compound & space group & case & method & remark & result \\
\hline
amorphous InGaZnO$_4$ with 6.9 OH groups/nm² & - & O atom (in C2H7InNO; bonded to H and In; accepting an H bond from O, donating an H bond to O) of the adsorbed product of the step O-In(NMe2)2* + H2O → O-In(NMe2)(OH)* + HNMe2 (earlier: In(NMe2)3 monomer binds at O-H and loses NMe2 as HNMe2), surface coverage 0.86 nm⁻² & r2SCAN ΔSCF on r2SCAN+rVV10 geometries & not checked against measurements; one small patch, and a learned potential made the glass; the surface is metastable, as it has a lower form; the product may have lower forms & O 1s CLS relative to O coordinated to 2 H in an isolated H$_2$O molecule -3.60 eV; ΔBE_initial(O 1s) vs. O bonded to 2 H in H$_2$O(g) -0.19 eV; final-state contribution to the O 1s core-level shift relative to O bonded to 2 H in gas-phase H$_2$O -3.41 eV \\
α-quartz silicon dioxide & #154 & complex of tin replacing silicon and a silicon-site vacancy, charge 0, atom: O with 2 O at 1.44 to 1.48 Å, part of the defect & PBEsol ΔSCF on r2SCAN geometries & such values missed their lab check; less sure, as charge may have moved towards the hole & O 1s BE shift vs. pristine crystal 3.55 eV \\